Calculated properties

Crystal, Symmetry, System, Theory, Remark, Result
OH-terminated α-cristobalite SiO2(101) with 4.9 single Si-OH groups per nm², -, "band of the Hf-O stretch of O bonded to C and Hf (mixed with the O-C stretch of CH3 bonded to O; 2 modes per cell) at the reacting site before the step O-Hf(OMe)3* + H2S → O-Hf(OMe)2(SH)* + MeOH (earlier: Hf(OMe)4 monomer binds at O-H and loses OMe as MeOH), in-plane cell area of 1.6 nm²", GGA-PBEsol, "such values missed their lab check in r2SCAN+rVV10; less sure, as it couples to atoms that were held", harmonic wavenumber (intensity-weighted mean) 487 cm-1
Ge interstitial in a-Ru72B28, -, "initially placed in the largest voids and relaxed, averaged over sites", RPBE on r2SCAN geometries, not checked against measurements; a learned potential made the glass; some hops end in hardly any well, solution energy at the easiest hop's saddle (against bulk Ge) 2.01 eV
Ni diffusion along the Σ11 (113)[1-10] symmetric tilt grain boundary in fcc Rh, -, -, r²SCAN, this method missed its lab check, migration barrier of the pair of substitutional Ni and a vacancy on Rh sites (along [1-10]) 0.92 eV; migration barrier of the pair of substitutional Ni and a vacancy on Rh sites (along [33-2]) 1.57 eV; migration barrier of the Ni interstitial or interstitialcy (along [1-10]) 1.74 eV; migration barrier of the Ni interstitial or interstitialcy (along [33-2]) 1.74 eV
polar orthorhombic (Pca21) ZrO2 with Ce on 12.5% of the cation sites, -, "clamped to the polar phase's (111) plane at 0% biaxial strain, in its own lowest orientation, one quasi-random Zr28Ce4O64 cell", LDA, not checked against measurements, shortest edge of the pseudocubic cell 5.073 Å; middle edge of the pseudocubic cell 5.097 Å; longest edge of the pseudocubic cell 5.239 Å
regular Al-O bond near the interface of Al2O3 on Si(001), -, "1.8 Å into the amorphous Al2O3 from interface 1, the upper (001) face of Si against Al2O3, total charge 0, reaction: Al-O + H2O → Al-OH + H-O", HISS, "one path at one site in one model; an end point may not be fully relaxed; more than one step, with one saddle converged; not checked against measurements", reverse barrier 0.82 eV
O vacancy near the interface of SiO2 on the polar faces of Al0.25Ga0.75N, -, "1.1 Å into the amorphous SiO2 from interface 2, the N face, (000-1), of Al0.25Ga0.75N against SiO2, total charge 0, reaction: Si-Si + H2O → Si-OH + H-Si", r²SCAN, one path at one site in one model; the bonds that change differ from those named; an end point may not be fully relaxed; the reactants have a lower arrangement; not checked against measurements, energy of the initial state relative to the neutral site alone and H2O in the gas -0.37 eV
Si-H bond scission in SiF3-H by OH⁻ with N(CH3)4⁺ in water, -, "extra explicit H2O: 3, etchant: 1 mol/L, preassociated, mechanism: associative", ωB97M-V/SMD//B3LYP-D4, "this method missed its lab check; another path, with a much lower barrier, may be taken instead", "Gibbs energy barrier at 25 °C (largest rise from the reactants or any minimum reached first) 101.0 kJ/mol; log10 of the Eyring rate per bond in s⁻¹ (25 °C, 1 mol/L of preassociated etchant) -4.9"
wurtzite beryllium oxide, -, "V_O–H_i, charge +1, atom: Be with 3 O at 1.58 Å, 1.9 Å from the defect", r²SCAN, the H fills the vacancy, Bader charge of Be (ground state) 1.71 e; change in the Bader charge of Be (from the perfect crystal) -0.01 e
Mg solute at the Ir Σ5(310)[001] STGB (fcc), -, "dopant on Ir site, 1.07 dopant atoms/nm²", r²SCAN, -, "shortest Mg-Ir distance 2.75 Å; Bader charge of the Mg solute 1.66 e; expansion normal to the boundary, relative to the clean one 0.01 Å"
beta-gallium oxide, "C2/m, monoclinic", "C_O–V_O, O sites: CN = 3 to Ga, d_avg = 1.91 Å, and CN = 4 to Ga, d_avg = 2.01 Å, M = 1 μB (q = +1), 0 μB (q = 0), metastable at q = +1", DD-r2SCAN, one charge is never the lowest (negative U); such values missed their lab check, vertical emission energy if radiative (electron capture at charge +1) 0.91 eV; vertical photoionization energy (electron release from charge 0) 3.67 eV
amorphous oxide with a metal composition of In:Ga:Zn = 1:4:1, -, "Ga atom (bonded to 5 O; 3.97 Å from the defect) at an O vacancy holding two H (charge +2; as one H on metal and a hydroxyl; the missing O was bonded to 2 Ga and 1 Zn; nearest metals Ga at 1.8 Å, Ga at 1.9 Å, Zn at 2.6 Å, Ga at 2.9 Å and Ga at 3.7 Å)", HSE06 on r2SCAN geometries, such values missed their lab check; a learned potential made the glass, quadrupole coupling C_Q of ⁷¹Ga -23.2 MHz
"threefold-coordinated Ge atom bonded to two Ge and one O, close to the GeO2/Ge(001) interface", -, "0.9 Å into the Ge from interface 1, total charge 0, reaction: among the atoms of Ge-H + HCl, a step that breaks Ge-H and O-H and forms Ge-Cl and H-H", HISS + transition-state theory with a kT/h prefactor, one path at one site in one model; a more direct path may be much lower; not checked against measurements, log10 of the zero-point-corrected forward rate per second (at 125 °C) -2.0; log10 of the zero-point-corrected forward rate per second (at 400 °C) 4.3
hafnium disilicide, "Cmcm, orthorhombic", "unsupported nanowire of diameter 1.3 nm with its axis along [001], made, 30 atoms per unit cell, composition Hf10Si20, T = 300 K, transport along the wire axis, projected onto atomic spheres", r²SCAN, -, share of the ballistic conductance (on the undercoordinated atoms) 81.0 %
rutile tin dioxide, -, "Al_Sn–Zn_Sn, charge -2, spin 1/2, about Cs symmetry, nucleus: Sn with 6 O at 2.06 to 2.10 Å, 3.56 Å from the atom with the most spin", HSE, the isotropic part lacks core polarization, isotropic ¹¹⁹Sn hyperfine coupling a 17.7 MHz; axial ¹¹⁹Sn hyperfine coupling b (A∥ = a + 2b) -0.47 MHz
zinc-blende GaAs, F-43m, "Be on Ga's site next to O on As's site, charge 0, atom: As with 1 Be at 2.21 Å and 3 Ga at 2.45 to 2.46 Å, 2.2 Å from the defect", r²SCAN, -, Bader charge of As (ground state) -1.02 e; change in the Bader charge of As (from the perfect crystal) -0.35 e
gaseous AlCl2(NC4H8), -, name: dichloro(pyrrolidino)aluminium, G0W0@ωB97X-D3(BJ)//ωB97X-D3(BJ), not checked against measurements, "binding energy of occupied level 14 (counted from the highest, with levels of like energy grouped) 15.2 eV; binding energy of occupied level 15 (counted from the highest, with levels of like energy grouped) 16.5 eV; binding energy of occupied level 16 (counted from the highest, with levels of like energy grouped) 17.2 eV; binding energy of occupied level 17 (counted from the highest, with levels of like energy grouped) 19.4 eV; binding energy of occupied level 18 (counted from the highest, with levels of like energy grouped) 19.6 eV; binding energy of occupied level 19 (counted from the highest, with levels of like energy grouped) 23.4 eV"